[HSE06] cubic MgSe4Zn3 (P-43m, #215), interstitial aluminum atom, an ordered alloy, with the pure elements as reservoirs (remark: a lower state may be missing; the guest may have taken a host atom's site; not checked against measurements): defect formation energy ΔH_D,q (q = +1, E_F = E_V) = 0.96 eV